DFT results

CuAlSeTe(010) surface (space group #9), slab thickness = 4.1 Å by HISS => ionization energy 6.65 eV
Mg2STe (space group R3m), (11-20) surface, 12.8 Å film by HSE06 => computed smallest direct gap 2.987 eV
In8PAs3Sb4 (space group Pmm2), Sn substituting for In (site 8 of 8), 1 in 16 by GAM => computed gap between filled and empty levels 0.000 eV
AlGa2Si3P3 (space group #8) by r2SCAN => volume 20.3 Å³/atom
ScAgTe2 (space group #164) by HSE06 => energy of formation -0.98 eV/atom
BiSbSeTe2 (space group #8), nanosheet, 2-layer slab by HSE06+D3(BJ) => computed smallest direct gap 0.845 eV, hole mass (harmonic mean over directions) 0.463 m_e
Sr2ScBiO6(010) surface (space group #14), slab thickness = 11.6 Å by r2SCAN => ionization energy 6.15 eV
Nb2MoTe6 (space group #12), nanosheet, 1-layer slab by GAM => computed band gap 0.00 eV
Rb5Cl4I(100) surface (space group #12), slab thickness = 20.5 Å by vdW-DF2 => electron affinity 1.98 eV
AuSn5P4(100) surface (space group #139), slab thickness = 7.8 Å by PBEsol => work function 4.63 eV
CoTcCl6 (space group #162), neutral antisite technetium on the chlorine sublattice, 24-site supercell by HSE06 (remark: doubtful) => computed widest gap near the Fermi level 1.526 eV, computed gap between filled and empty levels 1.526 eV, net spin moment of the cell 6 μB
Ba2Pd6AlAs (space group R-3m) by PBEsol => density of states within about 0.4 eV of the Fermi level 0.382 states/eV per atom
Hf2Rh6C (space group #225) by PBEsol => volume 13.9 Å³/atom
BeZn3Se4 (space group R3m), Sb substituting for Se (site 4 of 4), 1 in 16 by r2SCAN => substitution energy 2.89 eV
Y2RuCo, slab cut parallel to the (110) plane, about 7 Å thick, with platinum in place of the outermost cobalt by LDA => net moment 0.00 μB/atom
antimony oxysulfide (Sb2OS2) (space group #36) by HSE06 => median energy of the optical transitions 4.291 eV